First-principles data

## Zr3W3N4 in C2, neutral W vacancy (site 1 of 2), 30-atom cell
HSE results
near-Fermi-level density of states (DOS, window half-width ≈ 0.4 eV): 0.267 states/eV per atom

## Ta2Pd9Ga in P4/mmm
LAK results
near-Fermi-level density of states (DOS, window half-width ≈ 0.4 eV): 0.646 states/eV per atom

## Ca2Pt3ZnSi4 in C222
r2SCAN+D3(BJ)-ATM results
near-Fermi-level density of states (DOS, window half-width ≈ 0.4 eV): 0.363 states/eV per atom

## triiron aluminide (Fe3Al) in Fm-3m, Sb-on-Fe substitution (Sb_Fe) (next to 8 Fe), 1 in 24
r²SCAN results
near-Fermi-level density of states (DOS, window half-width ≈ 0.4 eV): 0.778 states/eV per atom
near-EF spin polarization: -58.34 %
net spin magnetic moment per cell: 56.38 μ_B
maximum atom-resolved spin moment: 2.716 μ_B

## orthorhombic platinum silicide in Pnma, Zr-on-Pt substitution (Zr_Pt), 12.5% Zr
TM results
near-Fermi-level density of states (DOS, window half-width ≈ 0.4 eV): 0.385 states/eV per atom

## Cd2SeTe in P4/nmm, Ga substituting for Cd (next to 1 Se and 5 Te), 25% Ga
MS1 results
near-Fermi-level density of states (DOS, window half-width ≈ 0.4 eV): 0.168 states/eV per atom

## PdZrWSe6, two-dimensional crystal
GGA-PBEsol results
near-Fermi-level density of states (DOS, window half-width ≈ 0.4 eV): 0.274 states/eV per atom

## RuIn2 in P4/mmm, neutral In self-interstitial (In_i), 24-atom cell
GGA-PBEsol results
near-Fermi-level density of states (DOS, window half-width ≈ 0.4 eV): 0.544 states/eV per atom

## Co7Cu3 in P3m1, Li substituting for Cu (site 1 of 3), 16.7% Li
GGA-PBEsol results
near-Fermi-level density of states (DOS, window half-width ≈ 0.4 eV): 0.838 states/eV per atom
near-EF spin polarization: -45.36 %
net spin magnetic moment per cell: 21.64 μ_B
maximum atom-resolved spin moment: 1.667 μ_B

## CaMgPd2Ga2 in P-3m1
HSE results
remark: doubtful
near-Fermi-level density of states (DOS, window half-width ≈ 0.4 eV): 0.365 states/eV per atom

## CrNi3Te4 in P-43m, neutral Cr-on-Te antisite, 32-atom cell
GGA-PBEsol results
near-Fermi-level density of states (DOS, window half-width ≈ 0.4 eV): 0.777 states/eV per atom
near-EF spin polarization: 2.99 %
net spin magnetic moment per cell: 9.761 μ_B
maximum atom-resolved spin moment: 3.630 μ_B

## Sr2RuAlO6 in Fm-3m, Na-on-Sr substitution (Na_Sr), 1 in 8
GGA-PBEsol results
remark: not the ground state
near-Fermi-level density of states (DOS, window half-width ≈ 0.4 eV): 0.409 states/eV per atom
near-EF spin polarization: 9.48 %
net spin magnetic moment per cell: 6.939 μ_B
maximum atom-resolved spin moment: 1.076 μ_B

## CuAl2-type Ta2Ni in I4/mcm, Bi-on-Ta substitution (Bi_Ta), 1 in 16
BEEF-vdW results
near-Fermi-level density of states (DOS, window half-width ≈ 0.4 eV): 0.904 states/eV per atom

## Hf3Ti3GeSi2 in P31m, Zr substituting for Hf, 1 in 9
HSE results
near-Fermi-level density of states (DOS, window half-width ≈ 0.4 eV): 0.426 states/eV per atom

## V4GaGe in P4/mmm
r2SCAN+SOC results
near-Fermi-level density of states (DOS, window half-width ≈ 0.4 eV): 0.718 states/eV per atom

## A15 V3Pt in Pm-3n
GGA-PBEsol results
near-Fermi-level density of states (DOS, window half-width ≈ 0.4 eV): 1.230 states/eV per atom